DFT results

At the HSE06 on r2SCAN+rVV10 geometries level, Si on the Al site at the 180° domain boundary on the (11-20) plane in wurtzite AlN (armchair IDB, charge state q = +1, defect coverage of 1 per 107 Å² of domain wall) (remark: not checked against measurements; uncorrected for its images' field, which can attract the wall) shows an E_bind (defect–wall, positive when attractive) of 0.038 eV and an unsigned energy difference of the defect between the two domains of 0.000 eV.
At the LDA on r2SCAN+rVV10 geometries level, a proton bound to O at the 180° domain wall on (11-20) in R3c LiNbO3 (for the Y wall, with a charge-+1 defect at (0.625, 0.875, 0.25) in rhombohedral coordinates of the non-polar parent and a wall defect density of 1 per 82 Å²) (remark: not checked against measurements; uncorrected for its images' field, which can attract the wall) shows an E_bind (defect–wall, positive when attractive) of 0.090 eV and an unsigned energy difference of the defect between the two domains of 0.002 eV.
At the PBEsol on r2SCAN+rVV10 geometries level, Sr-doped 180° (010) domain wall (Sr on the Hf site) in the polar orthorhombic Pca2_1 phase of Hf0.5Zr0.5O2 (tetragonal mode flipped at the wall with zero polar-layer shift (local Pbca stacking), (001)-layered cations, defect charge -2, located at (0, 0, 0) of the nonpolar prototype cell, areal defect density 1/(53 Å²)) (remark: not checked against measurements; uncorrected for its images' field, which can attract the wall) shows an E_bind (defect–wall, positive when attractive) of 0.097 eV and an unsigned energy difference of the defect between the two domains of 0.000 eV.
According to r2SCAN on r2SCAN+rVV10 geometries, an Y_Hf + V_O complex at the (010)-plane 180° domain wall in Pca2₁ orthorhombic Hf0.5Zr0.5O2 (tetragonal pattern preserved, polar layers aligned, layered cation ordering along c, charge state +1, defect at (0, 0, 0) and (0.25, -0.25, 0.25) in the nonpolar parent cell, 3-fold coordinated O site, one defect per 53 Å² of wall area) (remark: not checked against measurements; the wall slides freely from some places; the wall is held partway through a step, so it depends on the defects' spacing; uncorrected for its images' field, which can attract the wall) has an E_bind (defect–wall, positive when attractive) of 0.419 eV.